According to r2SCAN, Rb3Eu(PO4)2 (P-3m1) has a me* (∥ ab) of 7.0 m₀.
At the r²SCAN+rVV10 level, MgHgBr4 (R-3m) shows a me* (∥ ab) of 0.62 m₀ and an electron effective mass me* along the c direction of 2.0 m₀.